Crystal	Space group	Case	Functional	Result
C2H3P	Cmc2_1, #36	at 4.5 GPa	HSE06+D3	lattice parameter a 5.550 Å; b-axis length 4.953 Å; density ρ 1.578 g/cm³; mean nearest-neighbour distance 1.223 Å; shortest center-to-vertex distance in the P coordination polyhedron 1.535 Å; maximum distance from P to its first-shell neighbors 1.535 Å
Pd-Sn compound Pd7Sn3	C2/m, #12	+1% biaxial strain in the (001) plane	DFT-r2SCAN	lattice parameter a 14.56 Å; b-axis length 4.184 Å; lattice parameter c 5.664 Å; density ρ 10.99 g/cm³; mean nearest-neighbour distance 2.705 Å; shortest center-to-vertex distance in the Sn coordination polyhedron 2.684 Å
C16H4Cl4N4	P-1, #2	-	HSE06+D3	lattice parameter a 5.843 Å; b-axis length 6.147 Å; lattice parameter c 10.71 Å; density ρ 1.774 g/cm³; mean nearest-neighbour distance 1.314 Å; shortest center-to-vertex distance in the Cl coordination polyhedron 1.705 Å
MoCo4Ni3	I4/mmm	at 6 GPa	DFT-PBEsol	lattice parameter a 3.507 Å; lattice parameter c 13.73 Å; density ρ 9.981 g/cm³; mean nearest-neighbour distance 2.425 Å; mean distance between the cobalt site and the 12 closest atoms 2.463 Å